Relaxed structures from a DFT study of interstitial Li at the Si core of the 30° Shockley partial in SiC (F-43m)

They can include metastable forms and reference structures, such as a clean host or a free molecule. Learned potentials proposed many of the starting structures, and made any amorphous part.

The defect in the dipole's cell (C288LiSi288, charge -1), relaxed in r2SCAN:
577
Lattice="16.4965 -15.1155 0.7512 15.6266 15.1155 -0.6638 0 0 12.3218" pbc="T T T"
C 9.608 7.23 -0.274
Si 20.331 5.349 -0.17
C 20.32 7.227 -0.174
Si 11.402 7.852 -0.191
Si 22.087 7.863 -0.228
C 11.425 9.75 -0.171
Si 13.269 2.825 -0.093
C 13.222 4.711 -0.146
C 18.569 4.714 -0.128
Si 15 5.336 -0.126
C 14.986 7.223 -0.136
Si 16.764 7.848 -0.131
C 16.772 9.736 -0.106
Si 13.221 10.362 -0.108
Si 18.548 10.361 -0.123
C 18.571 12.246 -0.07
Si 11.668 0.3 0.043
C 13.274 12.255 -0.035
Si 15.074 12.892 -0.018
C 9.974 -0.365 0.117
C 13.501 -2.837 0.169
Si 9.991 -2.251 0.232
Si 20.627 -2.19 0.179
C 22.52 -5.335 0.317
C 24.319 -2.759 0.334
Si 8.253 -4.813 0.369
Si 24.31 -4.684 0.387
C 8.274 -2.994 0.364
C 6.463 -5.39 0.454
Si 4.708 -2.234 0.549
Si 26.14 -2.179 0.647
C 4.737 -0.338 0.66
Si 3.053 0.319 0.746
C 31.696 -0.325 0.847
C 26.297 -0.268 0.935
Si 29.953 0.314 0.906
C 3.239 2.21 0.916
Si 5.063 2.822 0.978
C 5.101 4.713 1.06
C 24.748 2.335 1.249
Si 26.545 2.929 1.177
C 26.545 4.777 1.171
Si 6.909 5.319 1.19
Si 8.711 7.869 1.241
C 7.369 -0.501 1.263
C 8.786 2.145 1.319
C 10.525 4.702 1.327
Si 22.983 5.398 1.293
C 22.981 7.26 1.297
Si 10.569 2.809 1.385
Si 21.254 2.847 1.405
C 15.901 4.71 1.423
C 21.231 4.73 1.363
Si 12.315 5.331 1.379
Si 17.674 5.336 1.413
C 12.304 7.225 1.362
C 17.656 7.222 1.404
Si 14.093 7.846 1.403
Si 19.43 7.849 1.378
C 14.107 9.739 1.431
C 19.43 9.73 1.399
Si 15.894 10.364 1.446
C 23.072 -0.316 1.5
Si 19.596 0.317 1.549
C 14.178 2.195 1.471
C 19.508 2.204 1.463
Si 15.949 2.822 1.471
C 15.937 12.257 1.509
Si 17.724 12.892 1.498
C 12.524 -0.326 1.621
C 17.843 -0.32 1.582
Si 9.005 0.27 1.573
Si 14.28 0.308 1.583
C 14.401 -12.905 1.692
Si 16.191 -12.27 1.673
C 16.232 -10.383 1.733
Si 18.023 -9.753 1.745
Si 16.224 -4.719 1.742
C 16.173 -2.835 1.691
Si 12.613 -2.209 1.71
Si 17.943 -2.206 1.685
Si 24.696 0.491 1.687
Si 12.699 -9.728 1.782
C 12.692 -7.855 1.799
C 18.033 -7.866 1.768
Si 14.47 -7.228 1.769
Si 19.824 -7.239 1.803
C 14.447 -5.348 1.756
C 19.811 -5.349 1.783
Si 10.891 -4.732 1.819
Si 21.599 -4.718 1.83
C 10.856 -2.853 1.784
C 21.554 -2.827 1.765
Si 7.361 -2.302 1.844
Si 23.328 -2.174 1.792
C 23.417 -7.886 1.92
Si 9.135 -7.243 1.899
C 9.124 -5.378 1.912
C 25.22 -5.33 1.964
Si 5.576 -4.763 2.01
C 5.59 -2.892 2.039
Si 27.025 -4.73 2.108
Si 5.801 0.275 2.116
C 27.063 -2.826 2.182
Si 28.884 -2.222 2.26
C 2.195 -0.327 2.279
Si 0.452 0.315 2.33
C 29.031 -0.321 2.411
Si 27.302 0.329 2.505
C 5.989 2.153 2.509
C 27.385 2.23 2.659
Si 25.657 5.395 2.739
Si 7.819 2.746 2.782
Si 23.878 2.948 2.832
C 7.814 4.664 2.764
C 23.876 4.797 2.812
Si 9.606 5.321 2.839
C 9.609 7.228 2.807
C 22.159 2.224 2.939
C 13.218 4.707 2.935
Si 20.333 5.352 2.912
C 14.987 7.223 2.945
C 20.322 7.232 2.906
Si 16.766 7.85 2.949
Si 11.401 7.854 2.888
Si 22.09 7.872 2.853
C 11.421 9.754 2.908
Si 22.204 0.33 3.049
C 11.482 2.184 2.967
C 16.852 2.197 3.021
Si 13.263 2.819 2.99
Si 18.608 2.831 2.997
C 18.571 4.716 2.952
Si 14.998 5.334 2.956
C 16.779 9.739 2.974
Si 13.216 10.368 2.971
Si 18.558 10.366 2.957
C 13.261 12.264 3.043
C 18.602 12.258 3.008
C 15.189 -0.322 3.128
C 20.478 -0.313 3.119
Si 11.585 0.303 3.135
Si 16.939 0.311 3.108
Si 15.06 12.894 3.062
C 17.061 -12.905 3.202
Si 18.861 -12.273 3.215
C 13.511 -2.842 3.249
C 18.853 -2.835 3.25
Si 15.271 -2.205 3.219
C 9.791 -0.344 3.218
Si 13.54 -12.261 3.258
C 13.569 -10.375 3.305
C 18.907 -10.385 3.286
Si 20.705 -9.762 3.341
Si 15.351 -9.745 3.284
C 15.356 -7.862 3.305
Si 17.138 -7.232 3.305
C 11.786 -5.358 3.344
C 17.121 -5.349 3.291
Si 13.554 -4.72 3.298
Si 18.9 -4.719 3.306
Si 9.946 -2.217 3.317
Si 20.622 -2.198 3.266
C 10.031 -7.863 3.412
C 20.722 -7.867 3.357
Si 11.804 -7.23 3.353
Si 22.516 -7.239 3.432
C 22.522 -5.331 3.397
C 24.33 -2.75 3.412
C 6.455 -5.372 3.535
Si 8.218 -4.732 3.455
Si 24.314 -4.681 3.468
C 8.18 -2.817 3.456
Si 4.77 -2.243 3.625
Si 26.175 -2.19 3.729
C 4.95 -0.35 3.716
Si 3.153 0.304 3.809
C 31.659 -0.324 3.928
C 26.424 -0.314 4.045
Si 29.914 0.317 3.987
Si 24.77 0.521 4.005
C 3.263 2.198 3.99
Si 5.078 2.811 4.051
C 5.107 4.708 4.133
Si 26.538 2.908 4.232
C 24.781 2.344 4.344
C 26.55 4.773 4.253
Si 6.911 5.318 4.267
Si 8.711 7.869 4.321
C 8.751 2.127 4.418
C 10.517 4.693 4.41
C 21.23 4.73 4.443
Si 22.986 5.392 4.374
C 12.301 7.223 4.441
C 22.981 7.257 4.375
C 14.18 2.194 4.549
C 19.507 2.205 4.542
Si 10.555 2.795 4.473
Si 15.95 2.822 4.55
Si 21.258 2.847 4.484
C 15.901 4.709 4.503
Si 12.311 5.327 4.459
Si 17.674 5.336 4.493
C 17.656 7.221 4.485
Si 14.092 7.845 4.482
Si 19.429 7.848 4.459
C 14.106 9.739 4.507
C 19.428 9.728 4.483
Si 15.894 10.365 4.523
C 23.19 -0.277 4.605
Si 14.284 0.307 4.645
Si 19.58 0.316 4.64
C 15.937 12.258 4.582
Si 17.725 12.894 4.568
C 12.531 -0.328 4.669
C 17.832 -0.32 4.667
C 14.399 -12.902 4.776
Si 16.187 -12.268 4.755
C 16.231 -10.38 4.814
Si 18.021 -9.749 4.826
C 18.034 -7.862 4.849
C 14.447 -5.347 4.839
Si 16.223 -4.719 4.824
C 10.857 -2.858 4.839
C 16.171 -2.836 4.774
C 21.572 -2.812 4.845
Si 12.613 -2.213 4.777
Si 17.94 -2.206 4.768
Si 8.934 0.262 4.825
Si 12.697 -9.729 4.864
C 12.693 -7.854 4.883
Si 14.47 -7.228 4.851
Si 19.825 -7.236 4.884
C 19.816 -5.343 4.864
Si 10.892 -4.735 4.886
Si 21.606 -4.709 4.911
Si 23.359 -2.152 4.878
C 23.418 -7.887 4.998
Si 9.134 -7.245 4.961
C 9.125 -5.382 4.957
C 25.219 -5.331 5.045
Si 5.573 -4.768 5.102
Si 7.339 -2.295 5.106
Si 27.024 -4.733 5.194
C 5.578 -2.902 5.152
C 27.062 -2.835 5.277
Si 28.879 -2.215 5.348
C 2.204 -0.324 5.322
Si 0.455 0.315 5.383
Si 5.724 0.292 5.37
C 29.013 -0.317 5.516
Si 27.264 0.336 5.599
C 5.957 2.177 5.607
C 7.341 -0.49 5.684
C 27.382 2.23 5.733
C 7.808 4.673 5.846
Si 25.653 5.394 5.814
Si 7.8 2.761 5.873
Si 23.885 2.914 5.894
C 23.878 4.781 5.89
Si 9.604 5.322 5.921
C 9.609 7.229 5.887
Si 22.088 7.861 5.933
C 11.498 2.184 6.045
C 22.156 2.228 6.014
C 13.221 4.711 6.015
C 18.569 4.714 6.033
Si 14.999 5.336 6.035
Si 20.333 5.348 5.991
C 14.986 7.223 6.024
C 20.32 7.226 5.987
Si 16.764 7.848 6.029
Si 11.402 7.852 5.969
C 11.425 9.749 5.989
Si 13.219 10.366 6.05
Si 18.548 10.361 6.037
Si 22.239 0.344 6.104
C 16.85 2.196 6.103
Si 13.269 2.825 6.068
Si 18.608 2.83 6.077
C 16.772 9.736 6.054
C 18.571 12.246 6.09
C 13.271 12.261 6.12
Si 15.071 12.895 6.14
C 15.172 -0.321 6.211
C 20.495 -0.306 6.179
Si 11.668 0.3 6.204
Si 16.929 0.311 6.191
C 17.066 -12.905 6.277
Si 13.533 -12.263 6.338
Si 18.865 -12.274 6.289
C 13.501 -2.837 6.33
C 18.856 -2.833 6.328
Si 15.264 -2.204 6.3
Si 20.626 -2.189 6.34
C 9.974 -0.365 6.278
C 13.569 -10.376 6.387
C 18.909 -10.386 6.361
Si 20.707 -9.766 6.417
Si 15.35 -9.746 6.365
C 15.357 -7.862 6.386
C 20.723 -7.87 6.436
Si 11.799 -7.227 6.434
Si 17.138 -7.232 6.386
C 11.777 -5.351 6.426
C 17.123 -5.349 6.371
Si 13.548 -4.717 6.378
Si 18.902 -4.717 6.386
Si 9.991 -2.251 6.393
C 10.023 -7.851 6.493
Si 22.516 -7.241 6.512
C 22.52 -5.334 6.478
Si 8.253 -4.813 6.53
Si 24.311 -4.684 6.548
C 8.274 -2.994 6.525
C 24.322 -2.761 6.495
C 6.463 -5.392 6.615
Si 4.708 -2.234 6.709
Si 26.148 -2.181 6.807
C 4.737 -0.338 6.82
Si 3.053 0.319 6.905
C 31.688 -0.323 7.004
C 26.31 -0.287 7.103
Si 29.937 0.316 7.054
C 3.239 2.21 7.077
Si 5.063 2.822 7.139
C 5.101 4.713 7.221
Si 26.524 2.899 7.291
C 26.545 4.767 7.33
C 7.369 -0.501 7.424
C 24.752 2.348 7.413
Si 6.909 5.319 7.351
Si 22.988 5.39 7.446
Si 8.711 7.869 7.402
C 8.786 2.145 7.48
Si 10.569 2.809 7.546
C 10.525 4.702 7.488
C 21.232 4.73 7.523
Si 12.315 5.331 7.539
C 12.304 7.225 7.523
C 22.982 7.256 7.457
Si 19.43 7.849 7.538
C 23.081 -0.309 7.647
C 14.177 2.195 7.632
C 19.51 2.204 7.622
Si 15.949 2.822 7.631
Si 21.261 2.846 7.557
C 15.9 4.71 7.583
Si 17.674 5.336 7.573
C 17.656 7.223 7.565
Si 14.093 7.846 7.562
C 14.107 9.739 7.588
C 19.43 9.731 7.559
Si 15.894 10.364 7.605
C 17.84 -0.32 7.743
Si 9.005 0.27 7.734
Si 14.28 0.308 7.744
Si 19.592 0.317 7.708
Si 24.725 0.521 7.705
C 15.937 12.257 7.667
Si 17.724 12.893 7.657
Si 16.191 -12.27 7.833
Si 17.943 -2.206 7.846
C 12.524 -0.326 7.782
C 14.406 -12.904 7.853
C 16.233 -10.382 7.894
Si 18.023 -9.753 7.906
Si 12.693 -9.733 7.941
C 18.034 -7.865 7.929
Si 14.469 -7.229 7.93
C 14.447 -5.348 7.917
C 19.812 -5.348 7.944
Si 16.224 -4.719 7.903
C 10.856 -2.853 7.945
C 16.173 -2.835 7.852
C 21.556 -2.824 7.925
Si 12.613 -2.21 7.871
Si 23.332 -2.166 7.946
C 12.691 -7.856 7.961
Si 19.824 -7.239 7.964
Si 10.89 -4.732 7.98
Si 21.6 -4.716 7.991
Si 7.361 -2.302 8.005
C 23.417 -7.886 8.08
Si 9.135 -7.244 8.059
C 9.124 -5.378 8.073
C 25.221 -5.331 8.125
Si 5.576 -4.763 8.17
C 5.59 -2.892 8.199
Si 27.027 -4.734 8.269
C 27.068 -2.834 8.344
Si 5.801 0.275 8.277
Si 28.887 -2.224 8.419
C 2.195 -0.327 8.438
Si 0.453 0.315 8.484
C 29.035 -0.324 8.572
Si 27.304 0.323 8.651
C 5.989 2.153 8.67
C 27.382 2.225 8.798
Si 7.819 2.746 8.943
C 7.814 4.664 8.925
Si 25.658 5.391 8.89
Si 23.877 2.948 8.978
C 23.876 4.797 8.977
Si 9.606 5.321 9.001
C 9.609 7.228 8.968
Si 11.401 7.852 9.05
Si 22.09 7.872 9.011
C 11.482 2.184 9.128
C 22.158 2.226 9.099
C 13.218 4.707 9.096
C 18.571 4.716 9.112
Si 14.998 5.334 9.116
Si 20.333 5.352 9.069
C 14.987 7.223 9.105
C 20.322 7.232 9.066
Si 16.766 7.85 9.11
C 16.778 9.74 9.135
C 11.422 9.752 9.07
Si 13.218 10.363 9.13
Si 18.558 10.366 9.117
Si 22.202 0.333 9.193
C 16.851 2.197 9.181
Si 13.263 2.819 9.151
Si 18.608 2.831 9.155
C 13.267 12.257 9.2
C 18.602 12.258 9.168
Si 15.065 12.892 9.221
C 15.189 -0.322 9.289
C 20.479 -0.312 9.276
Si 11.585 0.303 9.297
Si 16.939 0.311 9.27
C 17.061 -12.905 9.364
Si 13.536 -12.263 9.41
Si 18.86 -12.273 9.376
C 18.907 -10.385 9.447
Si 15.35 -9.746 9.443
C 13.511 -2.842 9.41
C 18.853 -2.835 9.41
Si 15.271 -2.205 9.38
Si 20.623 -2.197 9.425
C 9.791 -0.344 9.379
C 13.568 -10.377 9.465
Si 20.705 -9.761 9.502
C 15.355 -7.862 9.466
C 20.723 -7.867 9.518
Si 11.803 -7.232 9.513
Si 17.137 -7.232 9.466
C 11.786 -5.359 9.506
C 17.121 -5.349 9.452
Si 13.553 -4.721 9.458
Si 18.901 -4.719 9.467
Si 9.946 -2.217 9.478
C 10.031 -7.865 9.573
Si 22.517 -7.238 9.592
C 22.523 -5.33 9.558
Si 8.218 -4.732 9.616
Si 24.315 -4.68 9.627
C 8.18 -2.817 9.617
C 24.333 -2.749 9.571
C 6.455 -5.372 9.696
Si 4.77 -2.243 9.786
Si 26.178 -2.196 9.884
C 4.949 -0.35 9.877
Si 3.152 0.304 9.968
Si 24.753 0.489 10.028
C 31.669 -0.326 10.086
Si 29.931 0.314 10.132
C 26.429 -0.313 10.202
C 3.263 2.198 10.151
Si 5.078 2.811 10.212
C 5.107 4.708 10.294
Si 26.547 2.913 10.354
C 26.549 4.771 10.412
Si 6.912 5.318 10.427
C 24.773 2.328 10.497
Si 22.981 5.4 10.527
C 22.98 7.261 10.535
Si 8.711 7.869 10.482
C 8.751 2.127 10.579
Si 10.555 2.795 10.634
Si 21.25 2.849 10.637
C 10.517 4.692 10.571
C 21.229 4.731 10.603
Si 12.311 5.326 10.621
C 12.302 7.222 10.603
C 17.656 7.222 10.646
Si 14.092 7.844 10.643
Si 19.429 7.848 10.619
C 19.427 9.728 10.644
C 14.18 2.194 10.71
C 19.504 2.204 10.701
Si 15.95 2.822 10.71
C 15.901 4.71 10.664
Si 17.674 5.336 10.653
C 14.107 9.738 10.669
Si 15.894 10.364 10.685
C 15.938 12.257 10.743
Si 17.727 12.894 10.729
C 12.531 -0.328 10.83
C 17.834 -0.32 10.828
C 23.197 -0.274 10.751
Si 14.284 0.307 10.806
Si 19.583 0.316 10.799
C 14.393 -12.907 10.935
Si 16.185 -12.269 10.915
C 16.172 -2.836 10.935
Si 12.613 -2.213 10.938
Si 17.941 -2.206 10.929
C 16.229 -10.382 10.975
Si 12.698 -9.73 11.022
Si 18.021 -9.75 10.987
C 12.692 -7.855 11.043
C 18.033 -7.862 11.01
Si 14.47 -7.228 11.011
Si 19.825 -7.236 11.045
C 14.447 -5.348 11
C 19.816 -5.343 11.025
Si 10.892 -4.735 11.047
Si 16.223 -4.72 10.985
C 10.857 -2.858 11
C 21.573 -2.811 11.005
Si 23.36 -2.151 11.034
Si 8.933 0.262 10.986
Si 9.135 -7.245 11.119
C 9.125 -5.382 11.118
Si 21.607 -4.709 11.071
C 23.418 -7.886 11.159
C 25.22 -5.329 11.206
Si 5.572 -4.768 11.263
C 5.578 -2.901 11.313
Si 7.339 -2.295 11.266
Si 27.025 -4.734 11.356
C 27.065 -2.831 11.439
Si 28.895 -2.241 11.507
C 2.206 -0.325 11.483
Si 0.459 0.314 11.544
Si 5.723 0.292 11.531
C 29.066 -0.345 11.674
Si 27.357 0.264 11.741
C 7.341 -0.49 11.845
C 5.956 2.177 11.768
C 27.368 2.205 11.89
Si 7.8 2.761 12.034
C 7.808 4.673 12.007
Si 25.656 5.397 11.971
Li 25.495 1.357 12.05
Si 23.83 2.957 12.056
C 23.875 4.798 12.051
Si 9.604 5.323 12.082
C 11.498 2.184 12.206
C 22.14 2.23 12.177
Si 18.607 2.83 12.238
C 20.503 -0.305 12.339
Si 22.249 0.344 12.263
C 16.849 2.196 12.264
C 17.064 -12.906 12.437
C 15.173 -0.321 12.372
Si 16.931 0.311 12.352
Si 13.53 -12.268 12.498
Si 18.865 -12.275 12.45
C 13.564 -10.382 12.547
C 18.908 -10.386 12.521
Si 15.349 -9.748 12.525
C 15.355 -7.864 12.547
Si 17.138 -7.233 12.547
C 17.123 -5.349 12.532
Si 13.548 -4.717 12.539
Si 18.902 -4.718 12.547
C 18.857 -2.833 12.489
Si 15.264 -2.204 12.461
Si 20.707 -9.766 12.578
C 20.723 -7.871 12.597
Si 11.799 -7.226 12.594
C 11.777 -5.351 12.587
C 10.023 -7.852 12.653
Si 22.516 -7.241 12.672
